DFT results

When the reaction Cu(OH)* → Cu vacancy + Cu(OH)(g) at a top Cu atom (originally bonded to 3 Cl) on CuCl(110) (1.60 nm² cell) is calculated with rev-vdW-DF2//r2SCAN+rVV10 (remark: not checked against measurements; the whole slab distorted, so it may not be the real surface), the E_des of the etch product is 2.85 eV.
When the reaction SnI3* + F* → Sn vacancy + SnFI3(g) at a top Sn atom (originally bonded to 6 F) on (001) facet of SnF₄ (1.65 nm² cell) is calculated with rev-vdW-DF2//r2SCAN+rVV10 (remark: not checked against measurements; a state may be metastable), the E_des of the etch product is 1.73 eV.
We ran ωB97M-V//r2SCAN+rVV10 on the reaction Y(hfac)2* + F* → YF(hfac)2(g) at the added Y atom (originally bonded to 6 F) on YF3(010) with one added YF3 unit (1.66 nm² cell) (remark: not checked against measurements) and found that its E_des of the etch product is 2.90 eV.
When the reaction Zr(N2H4)* + 4 F* → Zr vacancy + ZrF4(N2H4)(g) at a top Zr atom (originally bonded to 6 F; already out on the surface, 6.4 Å from its lattice site) on F-covered monoclinic ZrO₂(1̄11), 18.0 F atoms/nm² (in a rebuilt form of the surface, 1.33 nm² cell) is calculated with r2SCAN+rVV10 (remark: not checked against measurements; a state may be metastable; includes a rearrangement of the surface; the surface has many rebuilt forms, and lower ones may exist; the surface is metastable, as it has a lower form), the E_des of the etch product is 2.98 eV.
When the reaction CoH2* → CoH2(g) at the added Co atom (originally bonded to 4 Cl) on (101̄4) CoCl₂ with one additional CoCl₂ unit (1.49 nm² cell) is calculated with r2SCAN+rVV10 (remark: not checked against measurements; a state may be metastable; another spin state is close in energy), the E_des of the etch product is 2.16 eV.
We ran HSE06-D3(BJ)//r2SCAN+rVV10 on the reaction ZrH2* + 2 F* → ZrH2F2(g) at the added Zr atom (originally bonded to 6 F) on β-ZrF4(100) with one added ZrF4 unit (1.54 nm² cell) (remark: not checked against measurements) and found that its E_des of the etch product is 2.15 eV.
When the reaction Mn(acnac)* + Cl* → Mn vacancy + MnCl(acnac)(g) (acnac = 4-iminopent-2-en-2-olate) at a top Mn atom (originally bonded to 5 Cl) on (101̄4) facet of MnCl₂ (1.58 nm² cell) is calculated with rev-vdW-DF2//r2SCAN+rVV10 (remark: not checked against measurements), the E_des of the etch product is 1.97 eV.
We ran RPBE//r2SCAN+rVV10 on the reaction Sr(NMe2)* + F* → Sr vacancy + SrF(NMe2)(g) at a top Sr atom (originally bonded to 7 F) on (111) facet of SrF₂ (1.29 nm² cell) (remark: not checked against measurements) and found that its E_des of the etch product is 4.10 eV.